Computed values

Task: estimate the GW (G₀W₀@PBE) result for CuAu-ordered Ga2PAs [P-4m2].
Answer: calculated E_g^dir 1.538 eV
Experimentally, GaP0.5As0.5 (alloy, F-43m) has a smallest direct gap of 2.04 eV (polycrystal, 1e+17 carriers per cm³, 300 K, electroreflectance).

Task: estimate the LDA result for tetragonal Pb₄C₃Ge [P-4m2] (at p = 2 GPa).
Answer: average volume per atom 19.3 Å³/atom